First-principles data

r2SCAN run on amorphous indium gallium zinc oxide with an atomic ratio of In:Ga:Zn = 5:1:6, O atom (neighbours In at 2.23 Å (which has 6 O), In at 2.36 Å (6 O), Zn at 2.38 Å (5 O), In at 2.39 Å (4 O), In at 2.40 Å (6 O); 2.5 Å from the defect) at an O vacancy (charge +1; the missing O was bonded to 2 In and 2 Zn; nearest metals In at 1.7 Å, In at 2.1 Å, Zn at 2.4 Å, Zn at 2.7 Å and Zn at 2.9 Å) (remark: a learned potential made the glass; it may ionize in a larger cell; this form is never the stable one in HSE06) finished: atomic s spin population ρs in the PAW sphere = 0.005 electrons, α minus β p-electron population in the atom's PAW sphere = 0.062 electrons
HSE06 on r2SCAN geometries run on amorphous InGaZnO4 generated with a cooling rate of 270 K/ps, In atom (neighbours O at 2.12, 2.21, 2.22, 2.25 and 2.46 Å; H at 1.79 Å; nearest metal Ga at 3.09 Å; 1.79 Å from the defect) at an O vacancy holding two H (charge 0; as two H on metals; the missing O was bonded to 2 In, 1 Ga and 1 Zn; nearest metals Ga at 1.8 Å, In at 2.2 Å, In at 2.3 Å, Zn at 2.3 Å and In at 3.6 Å) (remark: such values missed their lab check, which had only other elements; a learned potential made the glass) finished: ¹¹⁵In quadrupole coupling C_Q (eQV_zz/h) = -364 MHz, electric field gradient asymmetry parameter = 0.40
r2SCAN ΔSCF on r2SCAN+rVV10 geometries run on bare cubic TaN(100), distorted, Si atom (in ClH2Si; bonded to 2 H and Cl, and to Ta of the surface) of reacted SiH2Cl2 (split into ClH2Si (on Ta) and Cl (on Ta)), coverage 0.65 per nm² (remark: not checked against measurements; the thin slab distorts; the surface is metastable, as it has a lower form; the slab is probably too thin, so it may be 0.4 eV off; other products may be lower) finished: Si 2p3/2 XPS chemical shift vs. Si bonded to 2 H and 2 Cl in SiH2Cl2 vapor with the adsorbate-free surface's work function added = -5.04 eV, silicon 2p3/2 binding-energy shift due to initial-state effects, relative to Si bonded to 2 H and 2 Cl in an isolated SiH2Cl2 molecule, aligned to vacuum by adding the adsorbate-free slab's work function = -2.16 eV, final-state (screening) part of the Si 2p3/2 shift (relative to Si bonded to 2 H and 2 Cl in gaseous SiH2Cl2, after adding the adsorbate-free surface's work function) = -2.88 eV
optB88-vdW//r2SCAN+rVV10 run on Mo(110) (clean surface), inhibitor layer of butanethiol (bound by BuSH → C4H9S* + ½ H2), supercell area of 1.54 nm² (remark: r2SCAN+rVV10 missed its lab check on layers' densities and losses) finished: θ_sat, until sites run out or further molecules gain over 2.0 eV less than the first = 5.9 molecules per nm²
HSE06 ΔSCF on r2SCAN geometries run on 4H-carborundum, P_C-N_i associate, 4H polytype, charge 0, on the C site with 4 Si at 1.88 to 1.90 Å, atom: P with 4 Si at 2.13 to 2.16 Å, part of the defect (remark: such values missed their lab check, which had only other elements) finished: ΔEB(P 2p) relative to P_Si (q = +1) = -3.61 eV
ωB97M-V//ωB97X-D3(BJ) run on bimolecular gas-phase exchange MoOF4 + AlH3 → MoH(O)F3 + AlH2F (remark: not checked against measurements) finished: enthalpy change of the reaction at 298 K = -80.0 kJ mol⁻¹, reaction free energy ΔG at 100 °C and 1 bar = -90.9 kJ mol⁻¹, reaction free energy ΔG at 200 °C and 1 bar = -93.8 kJ mol⁻¹, reaction free energy ΔG at 300 °C and 1 bar = -96.7 kJ mol⁻¹, reaction free energy ΔG at 400 °C and 1 bar = -99.6 kJ mol⁻¹
ωB97M-V/SMD//B3LYP-D4 with 12 explicit outer waters run on acid dissociation [MoO2(H3SiO4)(OH)(H2O)2] ⇌ [MoO3(H3SiO4)]⁻ + H⁺ + 2 H2O in water, ligand, in any protonation state: silicate (remark: this method missed its lab check; the method's mean absolute error on like measurements is 1.6 log units) finished: acid dissociation constant (pKa) at 25 °C = 2.0, standard Gibbs free energy change for the reaction at 25 °C = 11.3 kJ mol⁻¹
r2SCAN run on wurtzite GaN doped with 16.7% B on the cation sites, zero stress, single Ga40B8N48 SQS, lowest-energy unconstrained switching path found, 48 f.u. reversed (remark: not checked against measurements) finished: ferroelectric switching energy barrier = 105.7 meV per formula unit